LaVO3 (P21/c) | r2SCAN+U | distance to the next valence band of its spin 0.00 eV
Ca<sub>3</sub>NS (C2/c) | DFT (r2SCAN) | distance to the next valence band of its spin 0.03 eV
Hf<sub>2</sub>BiBa<sub>3</sub>O<sub>9</sub> (P-3m1) | DFT (r2SCAN) | distance to the next valence band of its spin 1.46 eV
OsTiSrO<sub>6</sub> (C2) | DFT (r2SCAN) | distance to the next valence band of its spin 0.19 eV
MnPbLi<sub>3</sub>O<sub>6</sub> (P1) | DFT (r2SCAN) | distance to the next valence band of its spin 0.16 eV
OsLa<sub>6</sub>Cl<sub>11</sub> (C2/m) | r2SCAN+rVV10 | distance to the next valence band of its spin 0.03 eV
PuBr<sub>2</sub>Cl<sub>3</sub> (Cm) | r2SCAN+rVV10 | distance to the next valence band of its spin 0.05 eV
MnGeO<sub>3</sub> (Pmma) | r2SCAN+U | distance to the next valence band of its spin 0.00 eV
IrLa<sub>6</sub>Br<sub>10</sub> (P-1) | r2SCAN+rVV10 | distance to the next valence band of its spin 0.05 eV
RhRb<sub>6</sub>F<sub>12</sub> (P-1) | DFT (r2SCAN) | distance to the next valence band of its spin 0.04 eV | distance to the valence top of the other spin 0.00 eV
Fe<sub>2</sub>Co<sub>2</sub>Li<sub>3</sub>O<sub>8</sub> (P-1) | r2SCAN+U | distance to the next valence band of its spin 0.01 eV